Simulation summary

We ran DFT-r2SCAN on a monoclinic Ag$_{3}$As$_{2}$O$_{7}$(010) slab (space group No. 14) and found that its E$_{vac}$ − E$_{F}$ is 6.02 eV.